According to r2SCAN+U, CrLuO4 [I4_122] has a rms displacement along one axis at 298 K (Lu) of 0.068 Å, a rms displacement along one axis at 298 K (Cr) of 0.065 Å and a rms displacement along one axis at 298 K (O) of 0.093 Å.

According to r2SCAN+U, IrPdCoO6 [P-31c] has a field gradient Vzz (Ir) of 7.30 ×10²¹ V/m² and a field gradient's asymmetry (Ir) of 0.00.

At the r²SCAN level, the 193Ir Mössbauer effect in IrNi3Ca2Sb4 [P-4m2] shows a quadrupole splitting (Ir) of -1.24 mm/s, a field gradient Vzz (Ir) of -8.03 ×10²¹ V/m² and a field gradient's asymmetry (Ir) of 0.00.

At the r2SCAN+rVV10 level, SnAu2BaSe4 [I222] shows a rms displacement at 298 K (Sn, a) of 0.109 Å, a rms displacement at 298 K (Sn, b) of 0.128 Å, a rms displacement at 298 K (Sn, c) of 0.135 Å, a rms displacement at 298 K (Se, a) of 0.134 Å, a rms displacement at 298 K (Se, b) of 0.131 Å and a rms displacement at 298 K (Se, c) of 0.145 Å.

According to r2SCAN + SOC, IrMn3Ti4 [Pmmm] has an orbital moments (spins along b, Ir) of 0.023 μB and an orbital moments (spins along c, Ir) of 0.021 μB.

At the r2SCAN + SOC level, Bi2Ge2S5 [P-3m1] (remark: The undoped crystal's own electrons and holes change the coefficient by 10 μV/K or more up to 10¹⁹ per cm³ at 600 K and up to 10²⁰ at 900 K, and the second set's often at heavier doping and lower temperature too. Those values hang on the gap, and on giving electrons and holes the same relaxation time. r2SCAN usually makes a gap too narrow. HSE06 gives these bands a gap of 0.62 eV) shows a undoped Seebeck coefficient (300 K) of 84 μV/K.

At the r²SCAN level, Pt2Ni5Sb [Fmmm] shows a field gradient Vzz (Pt) of -9.38 ×10²¹ V/m² and a field gradient's asymmetry (Pt) of 0.20.

At the r²SCAN level, InCuSeS [R3m] shows a rms displacement along one axis at 0 K (Cu) of 0.055 Å, a rms displacement along one axis at 0 K (In) of 0.043 Å, a rms displacement along one axis at 0 K (Se) of 0.044 Å and a rms displacement along one axis at 0 K (S) of 0.053 Å.

At the HSE06 + SOC level, electrons as charge carriers in Bi2Ba4O [I4mm] shows a highest power factor over relaxation time (600 K) of 11 ×10¹⁰ W/(m K² s) and a highest power factor over relaxation time (900 K) of 25 ×10¹⁰ W/(m K² s).

According to r²SCAN, the 197Au Mössbauer effect in AuAg2Ba8N [P2/m] has a quadrupole splitting (Au) of 0.94 mm/s, a field gradient Vzz (Au) of 8.51 ×10²¹ V/m² and a field gradient's asymmetry (Au) of 0.50.

At the HSE06 + SOC level, electrons as charge carriers in Pt4Ti3Sb4 [I-42m] shows a Seebeck coefficient at 600 K (doping 1e+18 per cm³) of -694 μV/K, a Seebeck coefficient at 600 K (doping 1e+19 per cm³) of -496 μV/K, a Seebeck coefficient at 600 K (doping 1e+20 per cm³) of -305 μV/K and a Seebeck coefficient at 600 K (doping 1e+21 per cm³) of -147 μV/K.

According to r²SCAN, La2Mg4NiIr [Amm2] has a field gradient Vzz (Ir) of -28.2 ×10²¹ V/m² and a field gradient's asymmetry (Ir) of 0.97.